Computed values

compound, space group, case, theory, mean distance to the closest neighbouring atom [Å], slab thickness d between the centres of the outermost atoms [Å], minimum distance between any two atoms [Å]
Ru4WTi3, No. 166, "(11-20)-oriented surface, 10.8 Å thick", r²SCAN, 2.579, 8.947, 2.468
CrRh2Te4, C2/m, "(110) surface, 11.3 Å film", GGA-PBEsol, 2.600, 10.17, 2.528